First-principles data

Mn at the coincidence interface of Ir(111) with N-terminated TiN(111) (most stable site, one solute atom per 1.02 nm², matched at 16:13 surface cells, rotated by 13.9°, TiN strained by 0.8% and 0.8%) was studied in r²SCAN (remark: an idealized interface, with no sites tried inside the TiN), where its distance from the Mn solute to the nearest N atom equals 2.20 Å, its distance from the Mn solute to the nearest Ir atom equals 2.55 Å, its distance from the Mn solute to the nearest Ti atom equals 2.89 Å, its Bader charge of solute Mn equals 1.13 e, its Hirshfeld magnetic moment of the Mn solute equals 3.69 Bohr magnetons and its atomic volume of the Mn solute (Voronoi) equals 13.9 Å^3.